Simulation summary

According to r²SCAN, Ar_i migration in TaN (P-62m) (on the way Ar takes a site of N and pushes that atom out, at the highest saddle for diffusion along [001], Ar next to 4 Ta and 2 N, host Ta/N displaced off the lattice sites) has a shortest Ar-Ta distance of 2.18 Å, a shortest Ar-N distance of 2.33 Å, a distance of Ar from the nearest ideal Ta site (a vacated one) of 1.15 Å and a distance of Ar from the nearest vacated N site of 1.3 Å.